Simulation summary

At the a mean-field microkinetic model on optB88-vdW//rev-vdW-DF2 (worse than guessing on published processes) level, thermal ALD of Mo on Mo(110) from MoO2F2, then HCOOH (doses: 10 Pa for 2 s then 100 Pa for 10 s, with 5 s purges) (remark: this model missed its lab check; saturation is unsure, as dense layers rebuild the surface; no growth of Mo, with solid C favoured; that may be false, as this functional puts deposition too far uphill) shows a net per-cycle Mo growth at 200 °C of 0.00 atoms/nm².